First-principles data

## I adsorbed on clean Ir(111), coverage 7.9 nm⁻², 0.76 nm² cell
r²SCAN+rVV10 results
remark: from a provisional projection
I-Ir ICOHP (avg.), added I attached to 1 Ir: -2.22 eV
ICOBI_avg (I–Ir) for added I with 1 I–Ir bonds: 0.45